DFT results

| compound | space group | case | theory | remark | result |
|---|---|---|---|---|---|
| BaCuAsF | P4/nmm | - | DFT-PBEsol | - | volume per atom 19.7 Å3/atom |
| Ca2Ir3As4 | P4mm | +1.5% uniaxial strain along [001], other dimensions held | TM | doubtful | D(E) averaged from about 0.2 eV below to about 0.2 eV above E$_{F}$ 0.407 states/eV per atom |
| Pb$_{2}$CdSnS$_{4}$ | R3m | - | DFT-r2SCAN | - | calculated direct gap E$_{g}$,dir 0.701 eV |
| Cu3NO4 | P-3m1 | - | rev-vdW-DF2 | - | formation energy per atom -0.16 eV atom⁻¹ |
| Cu$_{3}$Mg | Pm$\bar{3}$m | - | DFT (LDA) | - | volume per atom 12.1 Å3/atom |
| C6H28N6S6Si2 | P-1 | - | mBEEF | - | calculated direct gap E$_{g}$,dir 3.932 eV |
| Ag$_{3}$NO$_{4}$ | P$\bar{4}$3m | - | DFT-r2SCAN | - | volume per atom 13.0 Å3/atom |
| Zr$_{2}$NiSbP | P6$_{3}$/mmc | (0001) in-plane biaxial strain of +3.6%, no out-of-plane cell relaxation | DFT-PBEsol | - | D(E) averaged from about 0.2 eV below to about 0.2 eV above E$_{F}$ 0.575 states/eV per atom; E(ε) − E(0) 42.87 meV per atom; mean in-plane stress (negative in compression) 9.901 GPa |